First-principles data

Task: estimate the HSE result for C on Ga's site with added H near the interface of Al2O3 on cation-terminated In0.5Ga0.5As(001) (2.9 Å into the In0.5Ga0.5As from interface 1, the upper cation-terminated (001) face of In0.5Ga0.5As against Al2O3) (remark: one site in one model; shallow levels aren't counted; includes a wider rearrangement of the stack; the defect moves or rebonds away from this site).
Answer: stable charge with the Fermi level at the VBM of In0.5Ga0.5As 2 e and stable charge with the Fermi level at the CBM of In0.5Ga0.5As 0.00 e